Calculated properties

compound	case	theory	remark	¹¹⁹Sn isotropic hyperfine parameter [MHz]	axial component b of the tin-119 hyperfine tensor (A∥ = A_iso + 2b) [MHz]
tetragonal rutile tin dioxide	chromium-on-tin substitution, charge +2, spin 1, about C2v symmetry, nucleus: Sn with 6 O at 2.02 to 2.21 Å, 4.08 Å from the atom with the most spin, mean of 2 alike	PBEsol on HSE06 geometries	the isotropic part lacks core polarization	75.9	2.09